optB88-vdW//rev-vdW-DF2 gives CCHCHCHCHCC(ads) → CCHCHCCHCC(ads) + H(ads) on the Mo(110) surface (remark: the same calculation in rev-vdW-DF2 missed its lab check) an intrinsic activation energy of the surface step, from the adsorbed reactant of 0.66 eV.

HSE06 hybrid DFT predicts that a P atom occupying a N lattice site in wurtzite AlN [P63mc] (in its lowest form at each charge) (remark: not checked against measurements) has a charge-state +1 relaxation volume, Fermi level pinned to the valence band edge of 14.2 Å³, a trace of the relaxation volume tensor for q = +1, EF at the CBM of 21.2 Å³, a strain derivative of the defect formation energy, dE_f/dε, for biaxial tension in the (001) plane, q = +1, EF at the VBM of -273 meV/% and a slope of defect formation energy vs. tensile strain, uniaxial stress along [100], charge +1, Fermi level at the valence band edge of -97 meV/%.

PBEsol (partly with r²SCAN force constants) + T-matrix gives Al on In's site in zinc-blende InP [F-43m] (neutral) (remark: not checked against measurements) a phonon-scattering resonance frequency f_res of 2.9 THz.

r²SCAN+rVV10 predicts that the reaction Ru(dmpd)2 → Ru(dmpd)* + dmpd* (Ru(dmpd)2 = bis(2,4-dimethylpentadienyl)ruthenium) on amorphous MoO3 with 4.1 OH per nm² (a model of molybdenum's native oxide) (1.46 nm² cell) (remark: not checked against measurements; one patch of a glass that a learned potential made) has an E(adsorbed products) − E(separated reactants), with the surface annealed of -0.03 eV.

PBE0-D4//rev-vdW-DF2 predicts that solid Hf(C13H14)(OMe)(Me) (C13H14 has SMILES CC(C)(c1ccc[cH-]1)c1ccc[cH-]1) (molecular crystal, space group P21/c, 4 formula units per primitive cell, hypothetical packing copied from the Zr analogue) (remark: the same calculation in rev-vdW-DF2 missed its lab check on differences between like compounds; melting and decomposition are ignored; this method overstates metal-organics' vapor pressures, on average over tenfold) has a log10(p_vap/Pa) at 25 °C of 1.1, a log10(p_vap/Pa) at 75 °C of 3.3, a log10(p_vap/Pa) at 125 °C of 5.0, a log10(p_vap/Pa) at 175 °C of 6.3 and a T_subl at p_sat = 1 Torr of 320 K.

r²SCAN+rVV10 gives zinc blende AlN co-doped with 8.33% Ca and 8.33% Zr on the cation sites (stress-free, one quasi-random Al40Ca4Zr4N48 cell) an ECN of Al of 4.0, an average bond length lav of Al of 1.904 Å, an ECN of Zr of 4.0, an average bond length lav of Zr of 2.058 Å, an ECN of Ca of 4.0 and an average bond length lav of Ca of 2.260 Å.

r²SCAN+rVV10 predicts that HfCl4 on unpassivated MgO(100) (coverage 0.71 per nm², intact) (remark: a bond of the surface opens) has a shortest bond from adsorbate Cl to surface Mg of 2.73 Å, a shortest bond from adsorbate Hf to surface O of 1.92 Å and a largest change in Hf-Cl bond length on adsorption of 0.122 Å.

DFT (PBEsol) predicts that an isolated Ir adatom on Cu(110) under 1.5% biaxial compressive strain (remark: the same calculation in r2SCAN+rVV10 missed its lab check on metal adatoms; the adatom is metastable, as it's lower once it enters or rearranges the surface) has an E_ads (vs. isolated atom, negative = bound) of -6.338 eV.

r²SCAN on r²SCAN+rVV10 geometries predicts that a Si atom (in C2H6NSi; bonded to N, and to 3 Rh of the surface) of reacted SiH3(NMe2) (split into C2H6NSi (on Rh) and 3 × H (on Rh)) on bare Rh(111) slab (coverage 1.01 per nm²) (remark: other products may be lower) has a Q_Bader of Si (ground state) of 1.83 e, a q_Bader(Si) with the core hole (hole charge included) of 0.90 e and a number of electrons gained by the adsorbate on core-hole formation from Bader analysis, which overestimates the charge transfer of 1.77.

LAK on r²SCAN geometries gives an O atom (bonded to 1 In, 1 Ga and 1 Zn; 3.50 Å from the defect) at interstitial H (charge +1; as a hydroxyl; nearest metals Ga at 2.3 Å, In at 2.8 Å, In at 2.9 Å, In at 3.2 Å and In at 3.3 Å) in reduced-density amorphous InGaZnO4 (ρ = 5.53 g cm⁻³) (remark: such values missed their lab check; a learned potential made the glass) a ¹⁷O quadrupole coupling C_Q (eQV_zz/h) of 5.44 MHz.

r2SCAN meta-GGA gives an O atom (bonded to 1 In and 3 Zn; 2.93 Å from the defect) at interstitial H (charge -1; as H on metal; nearest metals Zn at 1.6 Å, Zn at 1.7 Å, Zn at 2.6 Å, Zn at 2.6 Å and Zn at 2.8 Å) in amorphous In-Zn oxide (In:Zn = 1:3) (remark: not checked against measurements; a learned potential made the glass; usually not the lowest form at this charge; includes a lasting rearrangement of the glass; without the cell's charged background, about 0.2 eV higher per unit of positive charge; with the core hole its sign may differ) an O 1s binding energy shift in the initial-state approximation, relative to the O mean in the pristine film of 0.48 eV and an initial-state O 1s core-level binding energy shift relative to the same atom in the defect-free structure of 0.01 eV.

r²SCAN-D4//PBE0-D3(BJ) gives the gas-phase reaction BH2(SiMe3) → BH2 + SiMe3 (remark: not checked against measurements) a reaction enthalpy for bond cleavage at 298 K of 336.6 kJ/mol.

ωB97M-V/SMD//B3LYP-D4 gives HF-assisted hydrolysis of the Si–F bond in Si(OSiH3)2(OH)–F (a cluster model of fluorinated SiO2) in aqueous solution (3 further explicit waters, etchant at 1 mol/L, associative path) (remark: this method missed its lab check) a gas-phase electronic energy component of the Gibbs free energy of activation at 25 °C of 4.3 kJ/mol, a solvation contribution to the Gibbs free energy of activation (implicit solvent, 25 °C) of -4.2 kJ/mol, a zero-point component ΔE_ZPE of the Gibbs activation energy at 25 °C of 13.0 kJ/mol, a thermal enthalpy correction to ΔG‡ (excluding ZPE) at 25 °C of -5.6 kJ/mol and an entropic contribution (−TΔS‡) to the Gibbs free energy of activation at 25 °C of 68.1 kJ/mol.

r²SCAN-D4/SMD//B3LYP-D4 with no outer waters gives the aqueous half-reaction [MoOF(OH)2(H2O)2] + H⁺ + e⁻ ⇌ [MoF(OH)3(H2O)2] (remark: the same calculation in ωB97M-V/SMD missed its lab check; the method's mean absolute error on like measurements is 0.26 V) an E⁰ vs. standard hydrogen electrode of -0.61 V.

HSE06-D3(BJ)//r²SCAN+rVV10 gives the etch step (*O)3Si(OH) + H2O(g) + NH3(g) → (*O)2Si(OH)2 + *OH + NH3(g) (H2O breaking the Si-O back bond, with NH3 as the proton's relay) on α-cristobalite SiO2(101) with 4.9 single silanols per nm² (1.63 nm² cell) a calculated thin-slab energy gap before the reaction step, taking surface states into account of 7.75 eV, a vacuum-aligned HOMO level of the starting slab of -9.19 eV, a slab conduction band minimum (CBM) including surface states, relative to vacuum, before reaction of -1.44 eV, a calculated thin-slab band gap including surface states after the reaction step and removal of any gaseous product of 7.61 eV, a highest occupied energy level of the slab relative to vacuum after the reaction step and removal of any gaseous product of -9.10 eV and an E_LUMO − E_vac of the slab (after the step, any gaseous product desorbed) of -1.48 eV.

r²SCAN with HSE06 band edges gives a P atom occupying an O lattice site in sinoite (Si2ON2) (in the growth that favours it most, with chemical potentials relative to the elements of -0.11 eV for P and -4.54 eV for O) (remark: not converged with the cell's size; not checked against measurements) a formation energy at the VBM for charge state +1 of 1.38 eV, a formation energy at the VBM for charge state 0 of 2.53 eV, a formation energy at the VBM for charge state -1 of 5.59 eV and a formation energy ΔEf with the Fermi level at the center of the bandgap of 2.28 eV.